Computed values

- orthorhombic intermetallic IrBi2 in Pnnm: r²SCAN+rVV10 Im ε_inter at ħω = 3 eV 26, Im ε_inter at ħω = 5 eV 9.2